First-principles data

crystal; symmetry; case; method; remark; result
CaCrP2O7; P-1; (101) surface, ending in 2 O over Cr; r2SCAN+U; -; Cr magnetic moment (topmost sites, within atomic spheres) 3.12 Bohr magnetons
Zn₄P₆ON₁₂; I-43m; promethium incorporated on the zinc sublattice; r2SCAN with HSE06 band edges; further charges may be stable; "N_unpaired (excluding 4f, q = +1) 0.00; N_unpaired (excluding 4f, q = 0) 1"
Mg₃Fe₄V₆O₂₄; P-1; (021)-oriented surface, top layer a half layer of O, then O, O, O, O, a half layer of O and O, from the bulk band edges; DFT-HSE06; -; conduction band minimum below the vacuum level 5.25 eV
Fe4O5; Cmcm; (130) surface, ending in half a plane of FeO over FeO, O, Fe, O, FeO and FeO; r2SCAN+U; -; γ_surf 0.95 J/m2
ZnAl2S4; I-4; (110) surface, ending in half a plane of AlS2 over ZnAlS2, from the bulk band edges; DFT-r2SCAN; -; ionization potential (IP) 7.51 eV
SrFe₂P₂; I4/mmm; (101)-oriented surface, top layer a half layer of Sr, then Fe; DFT-r2SCAN; -; Fe magnetic moment (topmost sites, within atomic spheres) 2.51 Bohr magnetons
Dy₃CuGeSe₇; P6₃; zirconium incorporated on the dysprosium sublattice, under the most favorable growth conditions for the defect; r2SCAN with HSE06 band edges; further charges may be stable; midgap formation energy 0.82 eV
Zn5TeSe4; I-4m2; Te and Zn on each other's sites, charge: 0; DFT-r2SCAN; -; formation energy of a pair of neighbouring anti-site defects 5.31 eV